Calculated properties

1. Ga$_2$O$_3$ (amorphous), Ga atom (bonded to 4 O; 3.39 Å from the defect) at interstitial H (charge +1; as a hydroxyl; nearest metals Ga at 2.4 Å, Ga at 2.6 Å, Ga at 2.6 Å, Ga at 3.1 Å and Ga at 3.4 Å): r2SCAN (remark: such values missed their lab check; a learned potential made the glass; includes a lasting rearrangement of the glass) ⁷¹Ga QCC (C_Q) 27.3 MHz, quadrupole asymmetry parameter η 0.22
2. a-InGaZnO$_4$ cooled at a rate of 3 × 10¹² K/s, Ga atom (bonded to 6 O at 1.88 to 2.26 Å), defect-free, melt-quenched sample 8: LAK on r2SCAN geometries (remark: such values missed their lab check; a learned potential made the glass) ⁷¹Ga QCC (C_Q) -11.8 MHz
3. amorphous In-Ga-Zn oxide (In:Ga:Zn = 1:3:2), Ga atom (neighbours O at 1.83, 1.84 and 1.84 Å; H at 1.57 Å; nearest metal Ga at 3.07 Å; 1.57 Å from the defect) at an O vacancy holding two H (charge +2; as one H on metal and a hydroxyl; the missing O was bonded to 2 Ga and 1 Zn; nearest metals Ga at 1.7 Å, Zn at 1.9 Å, Ga at 2.5 Å, Ga at 3.1 Å and In at 3.5 Å): HSE06 on r2SCAN geometries (remark: such values missed their lab check; a learned potential made the glass) ⁷¹Ga QCC (C_Q) -12.3 MHz, quadrupole asymmetry parameter η 0.56
4. amorphous In-Ga-Zn-O (In:Ga:Zn = 2:1:2), Ga atom (neighbours O at 1.81, 1.83 and 1.86 Å; H at 1.66 Å; nearest metal Zn at 3.02 Å; 1.63 Å from the defect) at an O vacancy holding one H (charge +1; as H on metal; the missing O was bonded to 1 In, 1 Ga and 1 Zn; nearest metals Ga at 1.6 Å, Zn at 2.0 Å, In at 2.4 Å, Zn at 3.5 Å and Zn at 3.7 Å): HSE06 on r2SCAN geometries (remark: such values missed their lab check; a learned potential made the glass; the sign means little, as η is near 1) ⁷¹Ga QCC (C_Q) -14.1 MHz, quadrupole asymmetry parameter η 0.93
5. indium gallium oxide (amorphous, 1 In per 2 Ga), Ga atom (bonded to 5 O; 3.94 Å from the defect) at an O vacancy holding one H (charge -1; as H on metal; the missing O was bonded to 1 In and 3 Ga; nearest metals In at 2.0 Å, Ga at 2.1 Å, Ga at 2.2 Å, Ga at 2.4 Å and Ga at 3.2 Å): LAK on r2SCAN geometries (remark: such values missed their lab check; a learned potential made the glass; metals trap two of the electrons, and in HSE06 such forms are almost never as stable as charge +1) ⁷¹Ga QCC (C_Q) 18.5 MHz
6. amorphous In-Ga-Zn-O (In:Ga:Zn = 1:1:2), Ga atom (bonded to 4 O; 3.77 Å from the defect) at an O vacancy (charge +2; the missing O was bonded to 1 In and 3 Zn; nearest metals Zn at 2.0 Å, Zn at 2.0 Å, Zn at 2.3 Å, In at 2.4 Å and In at 3.3 Å): HSE06 on r2SCAN geometries (remark: such values missed their lab check; a learned potential made the glass; includes a lasting rearrangement of the glass) ⁷¹Ga QCC (C_Q) -3.1 MHz
7. amorphous In-Ga-Zn-O (In:Ga:Zn = 2:2:1), Ga atom (bonded to 4 O at 1.81 to 1.88 Å), defect-free, melt-quenched sample 1: LAK on r2SCAN geometries (remark: such values missed their lab check; a learned potential made the glass; the sign means little, as η is near 1) ⁷¹Ga QCC (C_Q) 9.0 MHz
8. indium gallium oxide (amorphous, 1 In per 5 Ga), Ga atom (bonded to 4 O; 3.85 Å from the defect) at an O vacancy (charge 0; the missing O was bonded to 3 Ga; nearest metals Ga at 1.5 Å, Ga at 1.6 Å, Ga at 2.3 Å, In at 3.1 Å and Ga at 3.4 Å): LAK on r2SCAN geometries (remark: such values missed their lab check; a learned potential made the glass) ⁷¹Ga QCC (C_Q) 19.3 MHz
9. amorphous In-Ga-Zn-O (In:Ga:Zn = 1:4:1), Ga atom (bonded to 5 O; 3.81 Å from the defect) at interstitial H (charge +1; as a hydroxyl; nearest metals Ga at 2.3 Å, Zn at 2.5 Å, Ga at 2.5 Å, Ga at 2.5 Å and Zn at 2.8 Å): r2SCAN (remark: such values missed their lab check; a learned potential made the glass) ⁷¹Ga QCC (C_Q) 9.1 MHz, quadrupole asymmetry parameter η 0.84
10. amorphous In-Ga-Zn-O (In:Ga:Zn = 1:1:4), Ga atom (neighbours O at 1.83, 1.84 and 1.84 Å; H at 1.65 Å; nearest metal Zn at 2.88 Å; 1.65 Å from the defect) at an O vacancy holding one H (charge -1; as H on metal; the missing O was bonded to 1 Ga and 2 Zn; nearest metals Ga at 1.9 Å, Zn at 2.0 Å, Zn at 2.5 Å, Zn at 3.5 Å and Zn at 3.6 Å): r2SCAN (remark: such values missed their lab check; a learned potential made the glass; metals trap two of the electrons, and in HSE06 such forms are almost never as stable as charge +1; includes a lasting rearrangement of the glass) ⁷¹Ga QCC (C_Q) 12.7 MHz, quadrupole asymmetry parameter η 0.80
11. indium gallium oxide (amorphous, 2 In per 1 Ga), Ga atom (bonded to 5 O; to 4 O without the defect; 3.68 Å from the defect) at an O vacancy holding one H (charge +1; as H on metal; the missing O was bonded to 3 In and 1 Ga; nearest metals In at 2.1 Å, Ga at 2.1 Å, In at 2.4 Å, In at 2.6 Å and In at 3.3 Å): HSE06 on r2SCAN geometries (remark: such values missed their lab check; a learned potential made the glass; the sign means little, as η is near 1) ⁷¹Ga QCC (C_Q) -24.0 MHz
12. gallium zinc oxide (amorphous, 5 Ga per 1 Zn), Ga atom (bonded to 4 O at 1.84 to 1.87 Å) (the lower in coupling of 2 such), defect-free, melt-quenched sample 2: LAK on r2SCAN geometries (remark: such values missed their lab check; a learned potential made the glass; the sign means little, as η is near 1) ⁷¹Ga QCC (C_Q) 11.2 MHz
13. indium gallium oxide (amorphous, 1 In per 1 Ga), Ga atom (bonded to 4 O at 1.80 to 1.90 Å), defect-free, melt-quenched sample 4: r2SCAN (remark: such values missed their lab check; a learned potential made the glass) ⁷¹Ga QCC (C_Q) 22.6 MHz, quadrupole asymmetry parameter η 0.18
14. amorphous In-Ga-Zn-O (In:Ga:Zn = 3:1:2), Ga atom (bonded to 4 O; 2.79 Å from the defect) at an O vacancy holding two H (charge 0; as two H on metals; the missing O was bonded to 2 In, 1 Ga and 1 Zn; nearest metals In at 2.1 Å, In at 2.1 Å, Ga at 2.3 Å, Zn at 2.8 Å and Ga at 3.3 Å): HSE06 on r2SCAN geometries (remark: such values missed their lab check; a learned potential made the glass; includes a lasting rearrangement of the glass) ⁷¹Ga QCC (C_Q) -20.0 MHz
15. amorphous In-Ga-Zn-O (In:Ga:Zn = 2:1:1), Ga atom (bonded to 4 O; 2.57 Å from the defect) at an O vacancy (charge +2; the missing O was bonded to 2 In and 2 Ga; nearest metals In at 2.2 Å, In at 2.5 Å, Ga at 2.5 Å, Ga at 2.6 Å and In at 3.0 Å): HSE06 on r2SCAN geometries (remark: such values missed their lab check; a learned potential made the glass; includes a lasting rearrangement of the glass) ⁷¹Ga QCC (C_Q) 23.8 MHz
16. amorphous In-Ga-Zn-O (In:Ga:Zn = 10:1:1), Ga atom (bonded to 4 O; 3.82 Å from the defect) at an O vacancy holding two H (charge 0; as two H on metals; the missing O was bonded to 2 In, 1 Ga and 1 Zn; nearest metals Ga at 2.2 Å, Zn at 2.2 Å, In at 2.2 Å, In at 2.3 Å and In at 3.6 Å): HSE06 on r2SCAN geometries (remark: such values missed their lab check; a learned potential made the glass; the sign means little, as η is near 1) ⁷¹Ga QCC (C_Q) 16.4 MHz